In experiments on As2Te3 (amorphous), the optical gap is 0.83 eV (298 K, from (αħω)^1/2 extrapolation). As₂Te₃ in R3c (start: HSE06) was studied in G₀W₀@HSE06 with spin-orbit coupling, where its computed Eg equals 1.60 eV.
Within r2SCAN, CoAlB in Imma (no spin) is found to have a computed Eg of 0.00 eV.
Within G0W0 with spin-orbit coupling, OsSbSe in P21/c is found to have a computed Eg of 1.37 eV.
Within r2SCAN, MgGa₂O₂ in P2₁/m is found to have a computed Eg of 0.00 eV.
HgNb₂O₆ in Pbcn was studied in r2SCAN, where its computed Eg equals 3.24 eV.
Na₂ZnSnO₄ in I4̄2m was studied in GW (G₀W₀@HSE06), where its computed Eg equals 4.56 eV.
Ba₃B₁₆O₈ in C2 was studied in r2SCAN, where its computed Eg equals 0.51 eV.
Within DD-r2SCANH, CaSO4 in Cm is found to have a computed Eg of 9.93 eV.
BiGaO₃ in Cm was studied in HSE06, where its computed Eg equals 3.24 eV.
Na₂Ti₅Se₈ in Cm was studied in r2SCAN, where its computed Eg equals 0.00 eV.
Within r2SCAN, LaMnNiSi2 in P4/nmm is found to have a computed Eg of 0.00 eV.
Within HSE06, MgZrN₂ in R3̄m is found to have a computed Eg of 2.08 eV.
MgZnNiPtS₄ in Pm was studied in r2SCAN+rVV10, where its computed Eg equals 0.00 eV.
Fe₂CuBe₂Al in P4/mmm was studied in r2SCAN, where its computed Eg equals 0.00 eV.
Ni₃IrO₅ in P2₁/c was studied in r2SCAN+U, where its computed Eg equals 0.00 eV.
SrZrO3 in Pnma was studied in DD-r2SCANH with spin-orbit coupling, where its computed Eg equals 6.34 eV.